DFT results

Formula	System	Method	Remark	Relative energy (references: bulk monoclinic P21/c and free H₂O, 0 K) [meV per cation]
slab model of the monoclinic Hf₀.₅Zr₀.₅O₂ (1̄11) surface (P21/c, free-standing, 2 cation layers)	Hf and Zr in alternate planes, with 4 H2O taken up on each face per 44 Å² cell	LDA on r2SCAN+rVV10 geometries	not checked against measurements	-559.6
slab model of the monoclinic HfO₂ (1̄11) surface (P21/c, free-standing, 8 cation layers)	with 4 H2O taken up on each face per 44 Å² cell	one-shot HSE06 on r2SCAN+rVV10 orbitals and geometries	not checked against measurements	-52.0
slab model of the monoclinic ZrO₂ (111) surface (P21/c, free-standing, 5 cation layers)	with 5 H2O taken up on each face per 49 Å² cell	LDA on r2SCAN+rVV10 geometries	not checked against measurements	-289.5